Y3Mg2Au3Zn in Amm2, no. 38 was studied in r2SCAN meta-GGA, where its shear modulus G equals 26.5 GPa, its Young modulus equals 71.8 GPa, its ν equals 0.35, its theoretical density equals 8.19 g cm⁻³, its hydrostatic bulk modulus equals 81.8 GPa and its elastic anisotropy index Aᵁ equals 1.4. Within r2SCAN meta-GGA, LiHoS2 in R-3m, no. 166 is found to have a shear modulus G of 32.4 GPa, a Young modulus of 80.7 GPa, a ν of 0.24, a theoretical density of 4.87 g cm⁻³, a hydrostatic bulk modulus of 51.2 GPa and an elastic anisotropy index Aᵁ of 0.83. La2Co2AlC in Immm, no. 71 was studied in r2SCAN meta-GGA, where its shear modulus G equals 30.8 GPa, its Young modulus equals 82.7 GPa, its ν equals 0.34, its theoretical density equals 6.27 g cm⁻³, its hydrostatic bulk modulus equals 83.9 GPa and its elastic anisotropy index Aᵁ equals 2.6. Hf4AlSnC2 in P-6m2, no. 187 was studied in r2SCAN meta-GGA, where its shear modulus G equals 107 GPa, its Young modulus equals 258 GPa, its ν equals 0.21, its theoretical density equals 10.8 g cm⁻³, its hydrostatic bulk modulus equals 147 GPa and its elastic anisotropy index Aᵁ equals 0.01. Within r2SCAN meta-GGA, Cu2HfSe3 in C2/m is found to have a shear modulus G of 26.2 GPa, a Young modulus of 67.6 GPa, a ν of 0.29, a theoretical density of 7.18 g cm⁻³, a hydrostatic bulk modulus of 50.6 GPa and an elastic anisotropy index Aᵁ of 0.59. CaZrBi in P4/nmm, no. 129 was studied in r2SCAN+rVV10, where its shear modulus G equals 35.7 GPa, its Young modulus equals 89.5 GPa, its ν equals 0.25, its theoretical density equals 6.84 g cm⁻³, its hydrostatic bulk modulus equals 60.5 GPa and its elastic anisotropy index Aᵁ equals 0.47. C9H10NO12Pr in P-1 was studied in r2SCAN+rVV10, where its shear modulus G equals 15.9 GPa, its Young modulus equals 41.2 GPa, its ν equals 0.29, its theoretical density equals 2.50 g cm⁻³, its hydrostatic bulk modulus equals 28.8 GPa and its elastic anisotropy index Aᵁ equals 4.1. ZrMoN2 in Pnma was studied in r2SCAN meta-GGA, where its shear modulus G equals 161 GPa, its Young modulus equals 407 GPa, its ν equals 0.27, its theoretical density equals 8.11 g cm⁻³, its hydrostatic bulk modulus equals 290 GPa and its elastic anisotropy index Aᵁ equals 0.17. CaCo2SbN in Cmcm, no. 63 was studied in r2SCAN meta-GGA, where its shear modulus G equals 47.0 GPa, its Young modulus equals 120 GPa, its ν equals 0.28, its theoretical density equals 6.26 g cm⁻³, its hydrostatic bulk modulus equals 89.8 GPa and its elastic anisotropy index Aᵁ equals 0.15. TlBi2Cl7 in P-1 was studied in r2SCAN+rVV10, where its shear modulus G equals 8.7 GPa, its Young modulus equals 22.8 GPa, its ν equals 0.31, its theoretical density equals 5.07 g cm⁻³, its hydrostatic bulk modulus equals 19.9 GPa and its elastic anisotropy index Aᵁ equals 0.91. Within r2SCAN meta-GGA, ordered Hf0.5Zr0.5Zn in P4/mmm, no. 123 is found to have a shear modulus G of 53.5 GPa, a Young modulus of 140 GPa, a ν of 0.31, a theoretical density of 9.24 g cm⁻³, a hydrostatic bulk modulus of 120 GPa and an elastic anisotropy index Aᵁ of 1.6. Within r2SCAN meta-GGA, CaGa2Al2 in I4/mmm is found to have a shear modulus G of 35.4 GPa, a Young modulus of 90.2 GPa, a ν of 0.27, a theoretical density of 3.94 g cm⁻³, a hydrostatic bulk modulus of 65.9 GPa and an elastic anisotropy index Aᵁ of 0.11. Within r2SCAN meta-GGA, Li3NdBi2 in P-3m1 is found to have a shear modulus G of 30.7 GPa, a Young modulus of 73.5 GPa, a ν of 0.20, a theoretical density of 6.80 g cm⁻³, a hydrostatic bulk modulus of 40.3 GPa and an elastic anisotropy index Aᵁ of 1.1. Within r2SCAN meta-GGA, Y7In3N2 in Cmmm, no. 65 is found to have a shear modulus G of 52.0 GPa, a Young modulus of 127 GPa, a ν of 0.23, a theoretical density of 5.93 g cm⁻³, a hydrostatic bulk modulus of 76.5 GPa and an elastic anisotropy index Aᵁ of 0.20. ZrTaAl6 in P4/mmm was studied in r2SCAN meta-GGA, where its shear modulus G equals 106 GPa, its Young modulus equals 247 GPa, its ν equals 0.17, its theoretical density equals 5.45 g cm⁻³, its hydrostatic bulk modulus equals 125 GPa and its elastic anisotropy index Aᵁ equals 0.29. Cu3GaAl2Se6 in C2 was studied in r2SCAN meta-GGA, where its shear modulus G equals 31.7 GPa, its Young modulus equals 82.9 GPa, its ν equals 0.31, its theoretical density equals 5.03 g cm⁻³, its hydrostatic bulk modulus equals 71.2 GPa and its elastic anisotropy index Aᵁ equals 0.77.